Q: What does DFT-r2SCAN give for Sc6Ni15Si7 in R-3m?
A: The formation energy from the elements is -0.67 eV atom⁻¹.

Q: What does DFT-r2SCAN give for Al7C3N3 in P63mc?
A: The formation energy from the elements is -0.76 eV atom⁻¹.

Q: What does DFT-r2SCAN give for Y₂ThNi₂ intermetallic in #58?
A: The formation energy from the elements is -0.31 eV atom⁻¹.

Task: estimate the DFT-r2SCAN result for Co₈Ga intermetallic in #139.
Answer: formation energy from the elements -0.02 eV atom⁻¹